First-principles data

[GGA-PBEsol] Ta₂WTi₂ (space group I4mm): mean density of states in a window of roughly ±0.2 eV centred on EF = 1.712 states/eV per atom, intraband plasma frequency ωp (isotropic average) = 6.032 eV, Drude plasma frequency for light polarized in the basal plane = 6.728 eV, ħω_p,c = 4.315 eV, bulk resistivity × MFP, directional mean = 5.185 10⁻¹⁶ Ω m², ab-plane ρ × λ = 4.234 10⁻¹⁶ Ω m²
[DFT-LDA] CaCu (space group Cmcm), on the lattice of CaAu: mean density of states in a window of roughly ±0.2 eV centred on EF = 0.535 states/eV per atom, mean carrier speed at the Fermi energy = 5.544 10⁵ m/s